{"compound": "orthorhombic GaAlB2As4", "space_group": "Amm2", "system": "substitutional Hg impurity at the Ga site, 1 out of 4", "method": "DFT-PBEsol", "ΔE_sub [eV]": 1.26}
{"compound": "monoclinic In3Ga3P2Sb4", "space_group": "Cm", "system": "substitutional Pb impurity at the In site (site 1 of 3), 1 out of 9", "method": "DFT (LDA)", "remark": "doubtful: it includes the strain energy of another functional's geometry", "ΔE_sub [eV]": 0.69}
{"compound": "cubic V6GeSb", "space_group": "Pm-3", "system": "substitutional Si impurity at the Sb site, 1 out of 4", "method": "DFT-r2SCAN", "ΔE_sub [eV]": -1.08}
{"compound": "tetragonal Mg2CrRh5B2", "space_group": "P4/mbm", "system": "substitutional Ga impurity at the B site, 1 out of 8", "method": "MACE-MPA-0 (machine-learned potential)", "remark": "not the ground state", "ΔE_sub [eV]": 1.23}
{"compound": "monoclinic Y2Rh3Sn5", "space_group": "P21", "system": "substitutional Cd impurity at the Sn site (site 5 of 5), 1 out of 20", "method": "r²SCAN+D3(BJ)", "remark": "doubtful: it includes the strain energy of another functional's geometry", "ΔE_sub [eV]": 1.13}
{"compound": "tetragonal HfGeO4", "space_group": "P-421m", "system": "substitutional Sb impurity at the Ge site, 1 out of 4", "method": "DFT-PBEsol", "ΔE_sub [eV]": 1.76}
{"compound": "rhombohedral Tl3TeO3F3", "space_group": "R3", "system": "substitutional Cd impurity at the Tl site (next to 3 F and 3 O), 1 out of 9", "method": "DFT-HSE06", "ΔE_sub [eV]": 0.14}
{"compound": "CaGa3Al", "space_group": "I4mm", "system": "Cd substituting for Al, 1 in 9", "method": "DFT-PBEsol", "ΔE_sub [eV]": 0.09}
{"compound": "Ta4V9", "space_group": "R-3m", "system": "Mn substituting for V (6-fold site), 1 in 36", "method": "DFT-PBEsol", "ΔE_sub [eV]": -0.70}
{"compound": "monoclinic LaRh2PtB", "space_group": "P2/m", "system": "substitutional Hf impurity at the La site, 1 out of 6", "method": "r²SCAN+SOC", "remark": "doubtful: it includes the strain energy of another functional's geometry", "ΔE_sub [eV]": 0.15}
{"compound": "tetragonal TiNb2Ga4", "space_group": "I4/mmm", "system": "substitutional W impurity at the Ti site, 1 out of 4", "method": "PET-OMat-S (machine-learned potential)", "ΔE_sub [eV]": 2.42}
{"compound": "orthorhombic AgCu2PS4", "space_group": "Pmn21", "system": "substitutional Cd impurity at the Ag site, 1 out of 4", "method": "PET-OMAD-S (machine-learned potential)", "ΔE_sub [eV]": -0.30}
{"compound": "orthorhombic Sr2Rh4NiSb3", "space_group": "C222", "system": "substitutional Ag impurity at the Rh site (site 2 of 3), 1 out of 12", "method": "DFT-HSE06", "ΔE_sub [eV]": 1.41}
{"compound": "cubic In3P2O8", "space_group": "I-43d", "system": "substitutional Si impurity at the P site, 1 out of 8", "method": "MACE-MPA-0 (machine-learned potential)", "ΔE_sub [eV]": -0.73}
{"compound": "Y5Ge6", "space_group": "Cmmm", "system": "Sb substituting for Ge (9-fold site), 1 in 18", "method": "r²SCAN+SOC", "remark": "doubtful: it includes the strain energy of another functional's geometry", "ΔE_sub [eV]": 0.10}
{"compound": "La3Te4", "space_group": "I-43d", "system": "S substituting for Te, 1 in 16", "method": "DFT-PBEsol", "ΔE_sub [eV]": -0.62}
{"compound": "tetragonal Hf2ZrAl", "space_group": "P4/mmm", "system": "substitutional Si impurity at the Al site, 1 out of 8", "method": "r²SCAN-L", "remark": "doubtful: it includes the strain energy of another functional's geometry", "ΔE_sub [eV]": 0.05}
{"compound": "monoclinic SiTe2", "space_group": "C2/c", "system": "substitutional B impurity at the Si site, 1 out of 12", "method": "PBEsol+D3", "remark": "doubtful: it includes the strain energy of another functional's geometry", "ΔE_sub [eV]": 1.36}
{"compound": "hexagonal Zr2GaN", "space_group": "P63/mmc", "system": "substitutional Nb impurity at the Zr site, 1 out of 16", "method": "r²SCAN+SOC", "remark": "doubtful", "ΔE_sub [eV]": 0.96}
{"compound": "tetragonal SrTiO3", "system": "substitutional Se impurity at the Ti site, 1 out of 8", "method": "SevenNet-l3i5 (machine-learned potential)", "ΔE_sub [eV]": 8.87}
{"compound": "trigonal TaNbMo2C2", "space_group": "P3m1", "system": "substitutional Zr impurity at the Ta site, 1 out of 4", "method": "TM", "remark": "doubtful: it includes the strain energy of another functional's geometry", "ΔE_sub [eV]": -0.03}
{"compound": "tungstenite (WS2)", "space_group": "P63/mmc", "system": "substitutional C impurity at the S site, 1 out of 16", "method": "DFT (LDA)", "remark": "doubtful: it includes the strain energy of another functional's geometry", "ΔE_sub [eV]": 4.04}
{"compound": "chalcopyrite CdSnAs2", "space_group": "I-42d", "system": "Ga substituting for Cd, 1 in 8", "method": "rev-vdW-DF2", "remark": "doubtful", "ΔE_sub [eV]": -0.07}
{"compound": "L12 PtNi3", "space_group": "Pm-3m", "system": "substitutional Au impurity at the Ni site, 1 out of 24", "method": "DFT-PBEsol", "ΔE_sub [eV]": 0.66}